Task: estimate the LAK result for Ag2Au2SnPbO4 (space group C2).
Answer: computed band-gap energy 1.14 eV

Task: estimate the HSE result for ordered Mg0.5Hg0.5Te (space group No. 31) (at 3 GPa).
Answer: computed band-gap energy 1.54 eV

Q: What does r²SCAN+D4 give for In2AlAs2Bi (space group No. 44) (on the lattice of In2AlAs2Sb)?
A: The computed band-gap energy is 0.00 eV.

Q: What does HSE give for CdGa2Se4 (space group No. 111) (on the lattice of MgGa2Se4)?
A: The computed band-gap energy is 2.03 eV.
As measured, unstrained CdGa2Se4 (I-4) has a band gap of 2.43 eV (single crystal, photoelectric measurements).

Q: What does DFT-LDA give for HfSeS (space group No. 156) (1 + 1 superlattice)?
A: The computed band-gap energy is 0.55 eV.

Task: estimate the HSE03 result for LiNbOsPb (space group No. 216) (on the lattice of LiNbOsSn).
Answer: computed band-gap energy 0.87 eV

Q: What does HSE give for MgZnSe2 (space group P3m1) (-3% uniaxial strain along [0001], other dimensions held)?
A: The computed band-gap energy is 2.78 eV.

Q: What does DD-RSH-CAM give for Cs2RbScF6 (space group No. 225)?
A: The computed band-gap energy is 12.79 eV.

Task: estimate the HSE result for CrGa2Se4 (space group P-3m1) (on the lattice of CrGa2S4).
Answer: computed band-gap energy 0.00 eV

Task: estimate the r²SCAN result for ordered In0.2Ga0.8As0.4P0.6 (space group No. 160) (on the lattice of InAl4As2P3).
Answer: computed band-gap energy 1.11 eV

Q: What does HSE give for CuAl5O8 (space group No. 216)?
A: The computed band-gap energy is 2.77 eV.

Q: What does DFT-LDA give for LuHfZr2N (space group No. 123)?
A: The computed band-gap energy is 0.00 eV.